compound	space group	system	method	mean binding energy of lithium in the compound [eV per atom]	average potential vs. Li metal for complete Li removal [V]	ΔV/V0 on Li insertion (V0 = volume of the Li-free host) [%]	decomposition energy after full lithium extraction (negative if stable) [meV per atom]
lithium vanadium oxide (Li2V5O12)	#1	element: Li	r2SCAN+U	3.53	3.53	5.1	60